Computed values

- unpassivated TiN(100) surface, etch step *NH2 + *NH → *N + NH3(g) (NH3 forming from NH2 and a neighbouring NH; once the site has reacted with 3 HF), 1.16 nm² cell: rev-vdW-DF2//r2SCAN+rVV10 (remark: not checked against measurements; the initial surface may have a lower form; the reference surface relaxed to a lower form) energy change of reaction through to fully separated products 0.84 eV, reaction energy excluding product desorption -0.65 eV
- reaction Si3H8* → SiH3SiH2SiH2* + H* on Ni-terminated δ-Ni2Si(100) (axes b < a < c) precovered with 2.9 CH2CHCH2 per nm², 1.05 nm² cell: RPBE//rev-vdW-DF2 (remark: not checked against measurements; the layer rearranges into a higher form than its reference, and a lower one may exist; an adsorbate has partly split; it may split as it lands) energy change of the surface reaction, each species adsorbed on its own -0.06 eV
- reaction Ir(CH2CHCH2)(CH2CHCH)* → Ir(CH2CHCH2)* + CH2CHCH* on Al/Ir-terminated IrAl(110) precovered with 5.9 AlCl per nm², 1.02 nm² cell: optB88-vdW//rev-vdW-DF2 (remark: this method puts whole depositions too far uphill; the layer rearranges into a higher form than its reference, and a lower one may exist; an adsorbed state may be short-lived) energy change of the surface reaction, each species adsorbed on its own -2.26 eV
- otherwise H-terminated Si(110), reaction SnH3* + H* → SnH2* + H2(g) (elimination from an adsorbed fragment; the group's H leaves with the other site's H) at two bonded surface atoms (Ge-SnH3 and Ge-H), 1.25 nm² cell: r2SCAN+rVV10 (remark: not checked against measurements; the path's product lies well above the lowest) E(separated products) − E(initial state) 1.44 eV, ΔE_rxn to the adsorbed products, prior to product desorption 1.34 eV, ΔE for desorption of the volatile product 0.10 eV
- surface reaction Mo(OH)Cl4_ads → MoCl4_ads + OH_ads on Mo5Si3(110), Si termination: rev-vdW-DF2 (remark: this method puts whole depositions too far uphill; a bond is so stretched that an adsorbate may be little more than its pieces) energy change of the surface reaction, each species adsorbed on its own -0.46 eV
- CH3C(CH3)OH(ads) → CH3C(CH2)OH(ads) + H(ads) on the W(110) surface: rev-vdW-DF2 (remark: not checked against measurements) energy change of the surface reaction, each species adsorbed on its own -0.93 eV
- N2O* dissociation to N2* + O* on CO/Mo(110) with 10.7 CO species/nm², 1.12 nm² cell: optB88-vdW//rev-vdW-DF2 (remark: not checked against measurements; an adsorbed state may be short-lived; the layer rearranges into a higher form than its reference, and a lower one may exist) energy change of the surface reaction, each species adsorbed on its own -2.51 eV
- reaction Al(N(CH3)2)2(MeCp)* → Al(N(CH3)2)2* + (MeCp)* on Al-terminated D023-ZrAl3(110): rev-vdW-DF2 (remark: this method puts whole depositions too far uphill) energy change of the surface reaction, each species adsorbed on its own -0.24 eV
- otherwise clean Ge(001)-2×1 with an in-plane strain of −3.0%, reaction SiH2Cl* → SiH2* + Cl* (decomposition of an adsorbed fragment; the group's Cl moves to a surface Ge atom that is three or more bonds from its site, and its Si atom bonds to a surface Ge atom that is two bonds from its site) at the two atoms of one dimer (Ge-SiH2Cl and Ge-Cl), 2.41 nm² cell: RPBE//r2SCAN+rVV10 (remark: not checked against measurements; the reference surface relaxed to a lower form) reaction energy for forming the product at the most favourable site found 0.09 eV
- non-crystalline La2Si2O7, reaction La-O + CH3OH → La-OCH3 + H-O of one molecule with one La-O bond, mean over 3 typical bonds: r2SCAN on r2SCAN+rVV10 geometries (remark: the same calculation in r2SCAN+rVV10 missed its lab check on reaction energies; a learned potential made the glass; the search is unsure in glasses with a metal) ΔE_rxn (vs. free molecule + empty glass, negative = favourable) 1.50 eV
- amorphous SiO2 with 4.1 OH per nm², reaction O-H* + O-Ga(OH)2* → (O)2Ga(OH)* + H2O (condensation; following O-H* + GaMe3 → O-GaMe2* + CH4 and then O-GaMe2* + H2O → O-GaMe(OH)* + CH4 and then O-GaMe(OH)* + H2O → O-Ga(OH)2* + CH4; the grafted Ga is bonded to one O and one OH of the surface), 1.45 nm² cell: RPBE//r2SCAN+rVV10 (remark: not checked against measurements; one patch of a glass that a learned potential made) E(separated products) − E(initial state) 0.60 eV, ΔE_rxn to the adsorbed products, prior to product desorption -0.19 eV, ΔE for desorption of the volatile product 0.78 eV
- elementary step SiCl2F* → SiClF* + Cl* at the Co/Si-terminated (110) surface of CoSi2: r2SCAN+rVV10//rev-vdW-DF2 (remark: not checked against measurements) energy change of the surface reaction, each species adsorbed on its own -0.04 eV
- hydrogenated a-SiC containing 42 atom % H (Si40C44H60 supercell), reaction Si-CH3 + HBr → Si-Br + CH4 of one molecule with one Si-CH3 bond, mean over 3 typical bonds: r2SCAN+rVV10 (remark: this method missed its lab check on reaction energies; the glass is a bond-switching model) reaction energy ΔE (from the isolated molecule and bare glass, byproduct released as gas, negative if favorable) -1.24 eV
- reaction HfCpCl3* + SiI3* → HfCpCl2* + SiClI3* on Si-terminated HfSi(210) (axes b < c < a): rev-vdW-DF2 (remark: this method puts whole depositions too far uphill; an adsorbate has partly split; a pose with a barely broken bond is lower) energy change of the surface reaction, each species adsorbed on its own 0.33 eV
- (110)-oriented silicon in which every top surface atom carries one H atom, etch step (*Si)(*SiH)2SiH + H(g) → Si-H-Si, with the radical bridging the two atoms whose bond has parted (H• breaking the Si-Si chain bond), 1.25 nm² cell: HSE06-D3(BJ)//r2SCAN+rVV10 (remark: not checked against measurements) ΔE (separated reactants → product) -0.35 eV
- adsorbed Al(C2H5)3I → adsorbed Al(C2H5)3 + adsorbed I on η2-CuAl(001) with Al/Cu termination, lattice axes labelled so that b < c < a: RPBE//rev-vdW-DF2 (remark: this method puts whole depositions too far uphill) energy change of the surface reaction, each species adsorbed on its own -0.16 eV
- c-[CCH(O)CH2CH2CCHCHCH]* → CHCHCCH(O)CH2CH2CCH* on Rh(100): optB88-vdW//rev-vdW-DF2 (remark: not checked against measurements) energy change of the surface reaction, each species adsorbed on its own -0.50 eV
- elementary step HCN* → CN* + H* at the Ni/Si-terminated (111) surface of NiSi: RPBE//rev-vdW-DF2 (remark: not checked against measurements) energy change of the surface reaction, each species adsorbed on its own 0.40 eV
- reaction SiH3Cl* → SiH3* + Cl* on Si-terminated IrSi(011) (axes b < a < c) precovered with 2.5 CH2CHCH2 per nm², 1.57 nm² cell: RPBE//rev-vdW-DF2 (remark: not checked against measurements) energy change of the surface reaction, each species adsorbed on its own -1.01 eV
- otherwise clean GaAs(110) surface, reaction CH3* + H* → CH4(g) (recombinative desorption) at two bonded surface atoms (Ga-CH3 and Bi-H), 1.35 nm² cell: RPBE//r2SCAN+rVV10 (remark: not checked against measurements) net reaction energy to the desorbed, separated products -1.33 eV, surface reaction energy excluding product desorption -1.19 eV, energy cost of desorbing the gaseous product from the surface -0.14 eV
- a-SiO_x with x = 1.75 (simulation cell: Si40O70), reaction Si-Si + NH3 → Si-NH2 + H-Si of one molecule with one Si-Si bond, at one 2.37 Å bond picked for a low transition state, with the attacked Si bonded to 3 O and 1 Si, and the leaving Si to 3 O and 1 Si at angles of 107°, 110° and 112° to the bond: PBE0-D3(BJ) on r2SCAN+rVV10 geometries (remark: the same calculation in r2SCAN+rVV10 missed its lab check on reaction energies; the glass is a bond-switching model) ΔE_rxn (vs. free molecule + empty glass, negative = favourable) -0.60 eV
- bare bixbyite In2O3(111), ligand transfer O* + SOF2 → O-SOF* + F*, which hands F to a top In atom (originally bonded to 5 O), 1.78 nm² cell: rev-vdW-DF2//r2SCAN+rVV10 (remark: not checked against measurements) ΔE_rxn (separated reactants → product) -0.48 eV
- amorphous Nb2O5, reaction Nb-O + HBr → Nb-Br + H-O of one molecule with one Nb-O bond, at one 1.94 Å bond picked as typical, with the attacked Nb bonded to 7 O, and the leaving O to 2 Nb at an angle of 166° to the bond: rev-vdW-DF2 on r2SCAN+rVV10 geometries (remark: the same calculation in r2SCAN+rVV10 missed its lab check on reaction energies; a learned potential made the glass; other bonds change too; the search is unsure in glasses with a metal; the attacked bond doesn't fully break) ΔE_rxn (vs. free molecule + empty glass, negative = favourable) 0.20 eV
- fluorinated monoclinic HfO2(-111), with 18.3 F per nm², ligand transfer F* + SiBr4 → Br* + SiFBr3, which hands Br to a top Hf atom (originally bonded to 5 F and 3 O), 1.31 nm² cell: r2SCAN+rVV10 (remark: not checked against measurements; the product has a lower form; the starting site has a lower form; the surface is metastable, as it has a lower form) reaction energy from the separated reactants to the separated products 1.06 eV, desorption energy of the gaseous reaction product 0.94 eV